monoclinic Bi3SbSSeTe4 (Cm) was studied in LDA (remark: doubtful: it includes the strain energy of another functional's geometry), where its ΔH_mix relative to Sb4SSeTe4 (Cm) and Bi4SSeTe4 (Cm) equals 7.052 meV per atom.